With DFT-r2SCAN, we obtain for orthorhombic LiAgGa2S4 (lithium silver gallium sulfide) in Pmn2_1 a shear modulus of 22 GPa and a Young's modulus of 58 GPa.